Computed values

Compound	Space group	Theory	Result
SrBi2Ta2O9	Cmc21	r2SCAN+rVV10	CB effective mass mn* within the layers 0.66 m0; electron effective mass for density of states calculations 3.3 m0; electron effective density of states (Nc) at room temperature 1.5e+20 per cm³; CB1–CB2 separation 0.00 eV; effective mass of holes 4.6 m0; in-plane effective mass of holes 3.1 m0
NaGeVSe3	P21/m	r2SCAN+rVV10	CB effective mass mn* within the layers 5.6 m0; electron effective mass for density of states calculations 5.2 m0; electron effective density of states (Nc) at room temperature 3e+20 per cm³; E(next same-spin CB) − E(lowest CB) 0.00 eV; energy of the opposite-spin conduction band minimum above the CBM 0.76 eV; effective mass of holes 0.67 m0
ZnIn2Se4	P3m1	r2SCAN+rVV10	CB effective mass mn* within the layers 0.10 m0; electron effective mass for density of states calculations 0.091 m0; electron effective density of states (Nc) at room temperature 6.9e+17 per cm³; CB1–CB2 separation 1.39 eV; effective mass of holes 0.75 m0; hole density-of-states effective mass 2.1 m0
ramanite-(Cs) (CsB5O6(OH)4·2H2O)	-	r2SCAN+rVV10	CB effective mass mn* within the layers 0.58 m0; electron effective mass for density of states calculations 0.56 m0; electron effective density of states (Nc) at room temperature 1.1e+19 per cm³; CB1–CB2 separation 0.78 eV; effective mass of holes 16 m0; in-plane effective mass of holes 15 m0
orthorhombic ZnSbI	Cmcm, No. 63	r2SCAN+rVV10	CB effective mass mn* within the layers 0.18 m0; electron effective mass for density of states calculations 0.24 m0; electron effective density of states (Nc) at room temperature 3e+18 per cm³; CB1–CB2 separation 0.21 eV; effective mass of holes 0.31 m0; in-plane effective mass of holes 0.23 m0
orthorhombic TiBr2F	Immm, No. 71	r2SCAN+U+rVV10	CB effective mass mn* within the layers 1.9 m0; electron effective mass for density of states calculations 4.4 m0; electron effective density of states (Nc) at room temperature 2.3e+20 per cm³; E(next same-spin CB) − E(lowest CB) 0.01 eV; effective mass of holes 2.5 m0; in-plane effective mass of holes 2.2 m0
monoclinic CuTeSeCl	P2_1/c, No. 14	r2SCAN+rVV10	CB effective mass mn* within the layers 1.2 m0; electron effective mass for density of states calculations 1.5 m0; electron effective density of states (Nc) at room temperature 4.7e+19 per cm³; CB1–CB2 separation 0.00 eV; effective mass of holes 2.3 m0; in-plane effective mass of holes 1.8 m0
monoclinic ZnGeF4	C2/c, No. 15	r2SCAN+rVV10	CB effective mass mn* within the layers 0.67 m0; electron effective mass for density of states calculations 1.1 m0; electron effective density of states (Nc) at room temperature 2.7e+19 per cm³; CB1–CB2 separation 1.15 eV; effective mass of holes 1.0 m0; in-plane effective mass of holes 0.92 m0
orthorhombic ZrSnSe4	Cmc2_1, No. 36	r2SCAN+rVV10	CB effective mass mn* within the layers 0.52 m0; electron effective mass for density of states calculations 1.2 m0; electron effective density of states (Nc) at room temperature 3.2e+19 per cm³; CB1–CB2 separation 0.00 eV; effective mass of holes 0.49 m0; in-plane effective mass of holes 0.39 m0
monoclinic Bi3SbSe6	P2_1/m, No. 11	r2SCAN+rVV10	CB effective mass mn* within the layers 0.21 m0; electron effective mass for density of states calculations 0.52 m0; electron effective density of states (Nc) at room temperature 9.3e+18 per cm³; CB1–CB2 separation 0.28 eV; effective mass of holes 1.1 m0; in-plane effective mass of holes 1.2 m0
triclinic C8H7CdFO6	P-1, No. 2	r2SCAN+rVV10	CB effective mass mn* within the layers 5.5 m0; electron effective mass for density of states calculations 7.5 m0; electron effective density of states (Nc) at room temperature 5.2e+20 per cm³; CB1–CB2 separation 0.12 eV; effective mass of holes 30 m0; hole density-of-states effective mass 15 m0
monoclinic NpI2Br	C2/m, No. 12	r2SCAN+rVV10	CB effective mass mn* within the layers 7.4 m0; electron effective mass for density of states calculations 7.3 m0; electron effective density of states (Nc) at room temperature 5e+20 per cm³; E(next same-spin CB) − E(lowest CB) 0.00 eV; energy of the opposite-spin conduction band minimum above the CBM 0.64 eV; effective mass of holes 1.5 m0